Simulation summary

Within B3LYP-D4/C-PCM, the fourth transition state in the aqueous cleavage of the Si-O bond of Si(OH)3-OAl(OH)2(H2O) (a cluster model of a silicate of Al) by water (helped by H3PO4) (3 further explicit waters, etchant at 1 mol/L, associative path; at this point: Si-O breaks) is found to have a Si-O distance (bond to the leaving group) of 2.268 Å and a magnitude of the imaginary frequency of 164 cm-1.
the third transition state in the aqueous cleavage of the Si-O bond of Si(NHSiH3)2(OH)-OSiH3 (a cluster model of silicon oxynitride) by acid hydrolysis with H3O⁺ (3 further explicit waters, etchant at 1 mol/L, associative path; at this point: Si-O forms) was studied in B3LYP-D4/C-PCM, where its Si-O distance (bond to the leaving group) equals 1.659 Å, its magnitude of the imaginary frequency equals 70 cm-1, its Si-O distance (forming bond) equals 2.453 Å and its angle between the forming bond and the bond to the leaving group equals 177 degrees.
Within B3LYP-D4/C-PCM, the third intermediate in the aqueous cleavage of the Si-O bond of Si(NHSiH3)(OSiH3)(OH)-OSiH3 (a cluster model of silicon oxynitride) by acid hydrolysis with H3O⁺ (3 further explicit waters, etchant at 1 mol/L, associative path; at this point: adduct) is found to have a Si-O distance (bond to the leaving group) of 1.911 Å.
gaseous Si(O)Me2⁺ (doublet, cation of: dimethyloxosilicon) was studied in ωB97X-D3(BJ), where its Si-O distance equals 1.617 Å, its Si-C distance (center to ligand) equals 1.822 Å, its C-Si-C angle equals 130 degrees and its C-Si-O angle equals 115 degrees.
the intermediate species in Si–O bond rupture through attack of HF₂⁻ on Si(OH)₃-OSiH₃ (a molecular model of SiO₂) in aqueous medium (4 further explicit waters, etchant at 1 mol/L, associative path; at this point: adduct) was studied in B3LYP-D4/C-PCM, where its Si-O distance (bond to the leaving group) equals 1.756 Å, its Si-F distance (new bond) equals 1.738 Å and its angle between the new bond and the bond to the leaving group equals 177 degrees.
Within ωB97X-D3(BJ), the reactant-complex minimum on the gas-phase potential energy surface for CH₃CH₂OH + Si(NH₂)(OSiH₃)₃ → NH₃ + Si(OSiH₃)₃(OCH₂CH₃) (singlet; second reactant: a molecular model of an amino group on oxide; surface modeled: silicon oxynitride) is found to have a Si-O distance (bond that the reaction forms) of 3.08 Å and a Si-O Mayer bond order (bond that the reaction forms) of 0.04.
the first intermediate in H₃PO₄-induced Si–O bond rupture in water for a Si(OSiH₃)F₂–OSiH₃ cluster representing SiO₂ (3 further explicit waters, etchant at 1 mol/L, associative path; at this point: adduct) was studied in B3LYP-D4/C-PCM, where its Si-O distance (bond to the leaving group) equals 1.675 Å.
the third intermediate in the aqueous cleavage of the Si-O bond of Si(OH)F2-OSiH3 (a cluster model of SiO2) by water (helped by H2PO4⁻) (3 further explicit waters, etchant at 1 mol/L, associative path; at this point: adduct) was studied in B3LYP-D4/C-PCM, where its Si-O distance (bond to the leaving group) equals 2.010 Å.
the fourth transition state in the aqueous cleavage of the Si-O bond of Si(CH3)(OH)2-OSi(OH)3 (a cluster model of a low-k organosilicate) by HF with H3O⁺ (3 further explicit waters, etchant at 1 mol/L, its parts already together, associative path; at this point: Si-O breaks) was studied in B3LYP-D4/C-PCM, where its Si-O distance (bond to the leaving group) equals 2.250 Å and its magnitude of the imaginary frequency equals 83 cm-1.
the first intermediate in the aqueous cleavage of the Si-O bond of Si(OSiH3)2F-OSiH3 (a cluster model of SiO2) by two HF (3 further explicit waters, etchant at 1 mol/L, its parts already together, associative path; at this point: adduct) was studied in B3LYP-D4/C-PCM, where its Si-O distance (bond to the leaving group) equals 1.689 Å.
the first intermediate in the aqueous cleavage of the Si-O bond of SiF3-OSi(OH)3 (a cluster model of SiO2) by acid hydrolysis with H3O⁺ (3 further explicit waters, etchant at 1 mol/L, associative path; at this point: adduct) was studied in B3LYP-D4/C-PCM, where its Si-O distance (bond to the leaving group) equals 1.622 Å.
Within B3LYP-D4/C-PCM, the intermediate in the aqueous cleavage of the Si-O bond of Si(CH3)2F-OSiH3 (a cluster model of a low-k organosilicate) by water (3 further explicit waters, in pure water, associative path; at this point: adduct) is found to have a Si-O distance (bond to the leaving group) of 1.905 Å.
the first intermediate in the aqueous cleavage of the Si-O bond of Si(OSiH3)2(NH2)-OSiH3 (a cluster model of silicon oxynitride) by H3PO4 (3 further explicit waters, etchant at 1 mol/L, associative path; at this point: adduct) was studied in B3LYP-D4/C-PCM, where its Si-O distance (bond to the leaving group) equals 1.650 Å.
the intermediate in the aqueous cleavage of the Si-O bond of SiH-O at a corner of the cage Si4O6, whose other corners bear H (a cluster model of hydrogen silsesquioxane) by HF with H3O⁺ (3 further explicit waters, etchant at 1 mol/L, its parts already together, associative path; at this point: adduct) was studied in B3LYP-D4/C-PCM, where its Si-O distance (bond to the leaving group) equals 1.739 Å, its Si-F distance (new bond) equals 1.772 Å and its angle between the new bond and the bond to the leaving group equals 88 degrees.
the second intermediate in the aqueous cleavage of the Si-O bond of Si(OH)3-OGe(OH)3 (a cluster model of SiGe's oxide) by HF with H3O⁺ (3 further explicit waters, etchant at 1 mol/L, its parts already together, associative path; at this point: adduct) was studied in B3LYP-D4/C-PCM, where its Si-O distance (bond to the leaving group) equals 1.870 Å, its Si-F distance (new bond) equals 1.688 Å and its angle between the new bond and the bond to the leaving group equals 177 degrees.
Within B3LYP-D4/C-PCM, the second activated complex formed as water breaks the Si–O bond of Si(OH)₃-OSi(OH)₃ (a cluster mimicking SiO₂) with the help of HF in an aqueous medium (3 further explicit waters, etchant at 1 mol/L, associative path; at this point: Si-O breaks and 2 H transfers) is found to have a Si-O distance (bond to the leaving group) of 1.914 Å and a magnitude of the imaginary frequency of 529 cm-1.
Within B3LYP-D4/C-PCM, the intermediate in the aqueous cleavage of the Si-O bond of Si(OH)3-OB(OH)3⁻ (a cluster model of borosilicate glass) by HF2⁻ (3 further explicit waters, etchant at 1 mol/L, associative path; at this point: adduct) (remark: continuum solvation is poor at so high a charge) is found to have a Si-O distance (bond to the leaving group) of 1.652 Å, a Si-F distance (new bond) of 1.847 Å and an angle between the new bond and the bond to the leaving group of 87 degrees.
Within B3LYP-D4/C-PCM, the first intermediate in the aqueous cleavage of the Si-O bond of SiF3-OPO(OH)2 (a cluster model of phosphosilicate glass) by acid hydrolysis with H3O⁺ (3 further explicit waters, etchant at 1 mol/L, associative path; at this point: adduct) is found to have a Si-O distance (bond to the leaving group) of 1.663 Å.
Within B3LYP-D4/C-PCM, the first transition state in the aqueous cleavage of the Si-O bond of Si(OH)3-OSiH3 (a cluster model of SiO2) by NH2O⁻ (3 further explicit waters, etchant at 1 mol/L, associative path; at this point: Si-O forms) is found to have a Si-O distance (bond to the leaving group) of 1.683 Å, a magnitude of the imaginary frequency of 142 cm-1, a Si-O distance (forming bond) of 2.290 Å and an angle between the forming bond and the bond to the leaving group of 177 degrees.
Within B3LYP-D4/C-PCM, the intermediate in the aqueous cleavage of the Si-O bond of Si(OH)3-OC2H5 (a cluster model of deposited SiO2) by F⁻ (3 further explicit waters, etchant at 1 mol/L, associative path; at this point: adduct) is found to have a Si-O distance (bond to the leaving group) of 1.755 Å, a Si-F distance (new bond) of 1.764 Å and an angle between the new bond and the bond to the leaving group of 178 degrees.
Within B3LYP-D4/C-PCM, the first intermediate in the aqueous cleavage of the Si-O bond of Si(OH)3-OSn(OH)3 (a cluster model of a silicate of Sn) by HF2⁻ (3 further explicit waters, etchant at 1 mol/L, associative path; at this point: adduct) is found to have a Si-O distance (bond to the leaving group) of 1.645 Å, a Si-F distance (new bond) of 1.803 Å and an angle between the new bond and the bond to the leaving group of 90 degrees.
transition state 2 of the aqueous-phase Si(OSiH₃)F₂-OSiH₃ + HF reaction (Si–O scission, cluster model of SiO₂) (4 further explicit waters, etchant at 1 mol/L, associative path; at this point: Si-O forms) was studied in B3LYP-D4/C-PCM, where its Si-O distance (bond to the leaving group) equals 1.677 Å, its magnitude of the imaginary frequency equals 74 cm-1, its Si-O distance (forming bond) equals 2.814 Å and its angle between the forming bond and the bond to the leaving group equals 177 degrees.
Within B3LYP-D4/C-PCM, the second intermediate in the aqueous cleavage of the Si-O bond of Si(OPO(OH)2)(OSiH3)2-OSiH3 (a cluster model of SiO2) by HF with H3O⁺ (3 further explicit waters, etchant at 1 mol/L, its parts already together, associative path; at this point: adduct) is found to have a Si-O distance (bond to the leaving group) of 1.912 Å, a Si-F distance (new bond) of 1.708 Å and an angle between the new bond and the bond to the leaving group of 177 degrees.
Within B3LYP-D4/C-PCM, the first intermediate in the aqueous cleavage of the Si-O bond of SiF3-OSi(OH)2F (a cluster model of SiO2) by water (helped by H3PO4) (3 further explicit waters, etchant at 1 mol/L, associative path; at this point: adduct) is found to have a Si-O distance (bond to the leaving group) of 1.626 Å.